Simulation summary

| compound | system | method | result |
|---|---|---|---|
| isolated system of one neutral aluminum atom and one neutral nickel atom | lowest electronic state found | scalar-relativistic r2SCAN | highest occupied one-electron energy level at an internuclear separation of 0.5 Å -4.76 eV; highest occupied one-electron energy level at an internuclear separation of 0.6 Å -5.16 eV; highest occupied one-electron energy level at an internuclear separation of 0.7 Å -5.02 eV; highest occupied one-electron energy level at an internuclear separation of 0.8 Å -4.64 eV; highest occupied one-electron energy level at an internuclear separation of 0.9 Å -4.25 eV; highest occupied one-electron energy level at an internuclear separation of 1 Å -3.70 eV |
| an isolated pair of neutral Ne and Nb atoms | lowest electronic state found | scalar-relativistic r2SCAN | highest occupied one-electron energy level at an internuclear separation of 0.2 Å -2.80 eV; highest occupied one-electron energy level at an internuclear separation of 0.25 Å -2.89 eV; highest occupied one-electron energy level at an internuclear separation of 0.3 Å -2.94 eV; highest occupied one-electron energy level at an internuclear separation of 0.35 Å -2.96 eV; highest occupied one-electron energy level at an internuclear separation of 0.4 Å -2.97 eV; highest occupied one-electron energy level at an internuclear separation of 0.45 Å -2.93 eV |
| isolated system of one neutral sulfur atom and one neutral thallium atom | lowest electronic state found | scalar-relativistic r2SCAN | highest occupied one-electron energy level at an internuclear separation of 2.2 Å -6.03 eV |
| isolated system of one neutral neon atom and one neutral calcium atom | lowest electronic state found | scalar-relativistic r2SCAN | highest occupied one-electron energy level at an internuclear separation of 0.125 Å -4.29 eV; highest occupied one-electron energy level at an internuclear separation of 0.15 Å -4.58 eV; highest occupied one-electron energy level at an internuclear separation of 0.2 Å -4.86 eV; highest occupied one-electron energy level at an internuclear separation of 0.25 Å -4.96 eV; highest occupied one-electron energy level at an internuclear separation of 0.3 Å -4.39 eV; highest occupied one-electron energy level at an internuclear separation of 0.35 Å -2.72 eV |
| isolated system of one neutral chromium atom and one neutral gold atom | lowest electronic state found | scalar-relativistic r2SCAN | highest occupied one-electron energy level at an internuclear separation of 0.3 Å -4.99 eV; highest occupied one-electron energy level at an internuclear separation of 0.35 Å -5.68 eV; highest occupied one-electron energy level at an internuclear separation of 0.4 Å -3.93 eV; highest occupied one-electron energy level at an internuclear separation of 0.45 Å -4.03 eV; highest occupied one-electron energy level at an internuclear separation of 0.5 Å -3.86 eV; highest occupied one-electron energy level at an internuclear separation of 0.6 Å -4.10 eV |
| isolated system of one neutral iridium atom and one neutral lead atom | lowest electronic state found | scalar-relativistic r2SCAN | highest occupied one-electron energy level at an internuclear separation of 0.45 Å -3.95 eV; highest occupied one-electron energy level at an internuclear separation of 0.5 Å -4.12 eV; highest occupied one-electron energy level at an internuclear separation of 0.6 Å -1.51 eV; highest occupied one-electron energy level at an internuclear separation of 0.7 Å -2.20 eV; highest occupied one-electron energy level at an internuclear separation of 0.8 Å -2.79 eV; highest occupied one-electron energy level at an internuclear separation of 0.9 Å -3.77 eV |
| an isolated pair of neutral Ti and V atoms | lowest electronic state found | scalar-relativistic r2SCAN | highest occupied one-electron energy level at an internuclear separation of 1.8 Å -3.52 eV |
| isolated system of one neutral bromine atom and one neutral lead atom | lowest electronic state found | scalar-relativistic r2SCAN | highest occupied one-electron energy level at an internuclear separation of 1.4 Å -2.82 eV; highest occupied one-electron energy level at an internuclear separation of 1.5 Å -2.89 eV; highest occupied one-electron energy level at an internuclear separation of 1.6 Å -2.97 eV; highest occupied one-electron energy level at an internuclear separation of 1.8 Å -3.15 eV; highest occupied one-electron energy level at an internuclear separation of 2 Å -3.38 eV; highest occupied one-electron energy level at an internuclear separation of 2.2 Å -3.66 eV |